Simulation summary

compound; symmetry; theory; remark; highest phonon wavenumber at q = 0 (without LO–TO splitting) [cm⁻¹]
CrB2O6; Ibam; r2SCAN meta-GGA; "has imaginary modes; without LO-TO splitting"; 1217
Ca4CeN4; #12; r2SCAN meta-GGA; without LO-TO splitting; 498